Calculations on ScGa₃Y₂N₆ in No. 5 with r²SCAN (remark: doubtful: the cell and its end members may not have kept one structure) yield an E_mix (ref. Y₅ScN₆ and Ga₅ScN₆, both C2/m) of 101.5 meV atom⁻¹.